Simulation summary

La$_4$BiSbO$_4$ (Cmmm) by PBEsol → v$_L$ (polycrystal) 3.989 km/s, v$_t$ (polycrystal) 2.184 km/s, Debye temperature from elastic wave velocities 256.8 K
Ag$_3$PSe$_4$ (P-43m) by SevenNet-l3i5 (machine-learned potential) → v$_L$ (polycrystal) 3.156 km/s, v$_t$ (polycrystal) 1.336 km/s, Debye temperature from elastic wave velocities 151.5 K
CoNi$_3$Mn$_2$ (P2/m) by PBEsol (remark: not the ground state) → v$_L$ (polycrystal) 5.924 km/s, v$_t$ (polycrystal) 3.392 km/s, Debye temperature from elastic wave velocities 508.5 K
half-Heusler HfRhAs by PET-OMAD-S+D3(BJ) (machine-learned potential) → v$_L$ (polycrystal) 4.774 km/s, v$_t$ (polycrystal) 2.305 km/s, Debye temperature from elastic wave velocities 296.3 K
B2 La2 Ni1 Pt1 Rh4 (I4/mmm, no. 139) by HSE06 → v$_L$ (polycrystal) 4.977 km/s, v$_t$ (polycrystal) 2.456 km/s, Debye temperature from elastic wave velocities 331.6 K
RuRhInSn (F-43m) by PET-OMat-S (machine-learned potential) → v$_L$ (polycrystal) 4.548 km/s, v$_t$ (polycrystal) 2.164 km/s, Debye temperature from elastic wave velocities 281.9 K
LiFeI$_4$ (I-4) by r2SCAN → v$_L$ (polycrystal) 1.742 km/s, v$_t$ (polycrystal) 0.998 km/s, Debye temperature from elastic wave velocities 96.31 K
PtFe$_2$Ni (R-3m) by PBEsol → v$_L$ (polycrystal) 5.353 km/s, v$_t$ (polycrystal) 2.817 km/s, Debye temperature from elastic wave velocities 405.8 K
TiV$_3$C$_4$ (Pm-3m) by r2SCAN → v$_L$ (polycrystal) 10.33 km/s, v$_t$ (polycrystal) 6.275 km/s, Debye temperature from elastic wave velocities 984.8 K
CaHgNi4 (F-43m) by PET-OMat-S (machine-learned potential) → v$_L$ (polycrystal) 4.480 km/s, v$_t$ (polycrystal) 2.358 km/s, Debye temperature from elastic wave velocities 321.3 K
NaSr$_2$AcTe$_3$Se (Pm) by PBEsol → v$_L$ (polycrystal) 3.453 km/s, v$_t$ (polycrystal) 1.968 km/s, Debye temperature from elastic wave velocities 200.7 K
Mg$_2$Y$_2$AgAu$_3$ (I4mm) by PBEsol → v$_L$ (polycrystal) 3.625 km/s, v$_t$ (polycrystal) 1.837 km/s, Debye temperature from elastic wave velocities 225.6 K
ordered Si$_{2.5}$Ge$_{0.5}$P$_4$ (R-3m) by HSE06 → v$_L$ (polycrystal) 7.341 km/s, v$_t$ (polycrystal) 3.721 km/s, Debye temperature from elastic wave velocities 480.8 K
Al$_3$PAs$_2$ (Imm2) by PBEsol → v$_L$ (polycrystal) 6.349 km/s, v$_t$ (polycrystal) 3.551 km/s, Debye temperature from elastic wave velocities 419.2 K
Al$_2$InGaPSb$_3$ (Amm2) by PBEsol → v$_L$ (polycrystal) 4.323 km/s, v$_t$ (polycrystal) 2.370 km/s, Debye temperature from elastic wave velocities 259.2 K
antifluorite Na$_2$Se by LDA → v$_L$ (polycrystal) 4.252 km/s, v$_t$ (polycrystal) 2.427 km/s, Debye temperature from elastic wave velocities 276.4 K
Ti$_3$NbN$_4$ (Pm-3m) by PET-OMAD-S (machine-learned potential) → v$_L$ (polycrystal) 8.809 km/s, v$_t$ (polycrystal) 5.053 km/s, Debye temperature from elastic wave velocities 785.9 K
YSc$_3$Ge$_4$ (Cm) by PBEsol → v$_L$ (polycrystal) 5.668 km/s, v$_t$ (polycrystal) 3.338 km/s, Debye temperature from elastic wave velocities 409.1 K
SiCO$_4$ (C222$_1$) by r2SCAN → v$_L$ (polycrystal) 7.356 km/s, v$_t$ (polycrystal) 4.949 km/s, Debye temperature from elastic wave velocities 744.7 K
Lu$_2$Pd$_2$Ge (Immm) by PBEsol → v$_L$ (polycrystal) 3.842 km/s, v$_t$ (polycrystal) 1.769 km/s, Debye temperature from elastic wave velocities 221.9 K
L12 Pd3Sn (Pm-3m) by PBEsol → v$_L$ (polycrystal) 4.815 km/s, v$_t$ (polycrystal) 2.405 km/s, Debye temperature from elastic wave velocities 320.8 K
Zr$_3$GeO$_8$ (P-43m) by PET-OMat-S+D3(BJ) (machine-learned potential) → v$_L$ (polycrystal) 7.598 km/s, v$_t$ (polycrystal) 3.941 km/s, Debye temperature from elastic wave velocities 592.5 K
SrCaO4 (P2/c) by PBEsol → v$_L$ (polycrystal) 5.975 km/s, v$_t$ (polycrystal) 3.202 km/s, Debye temperature from elastic wave velocities 446.3 K
Ti$_2$NbAl$_3$ (Cmmm) by PBEsol → v$_L$ (polycrystal) 6.972 km/s, v$_t$ (polycrystal) 3.913 km/s, Debye temperature from elastic wave velocities 515.3 K